Simulation summary

KYSe2 in R-3m, #166
functional: r²SCAN+rVV10
heat of formation: -2.06 eV per atom